DFT results

[r²SCAN] Y2IrO6 (P321, #150), neutral V_{O} defect: vacancy-induced change in total magnetic moment = 1.99 μ_B
[r²SCAN] LiAl31 (Pm-3m, #221): E_f = -0.01 eV atom⁻¹
[HSE] Rb3OI (P6_3/mmc, #194): calculated smallest valence-to-conduction band separation at the same k-point = 1.87 eV
[r²SCAN] LaPt2Zn4 (P42/mnm), (101) surface: workfunction = 4.02 eV